Simulation summary

1. IrRhAl₄, (010)-cut slab, thickness t ≈ 7 Å (ordered-cell indices), Co substitution at the outermost Al sites: DFT-LDA calculated E_gap 0.00 eV
2. CsHO (100) surface in Pnma, #62, 11.0 Å thick: DFT-LDA electron affinity 1.10 eV
3. Ga₃NPAs in P3m1, #156, neutral gallium vacancy (V_Ga) (site 4 of 6), 36-site supercell, all Δμ = 0 relative to the elemental phases: DFT-LDA (remark: doubtful: it includes the strain energy of another functional's geometry) E_form 2.93 eV
4. Sc₂ZrNiAu₂Al₃, (010)-cut slab, t_film ≈ 12 Å, surface ∥ parent {10-10}_hex: DFT (PBEsol) work function φ 3.85 eV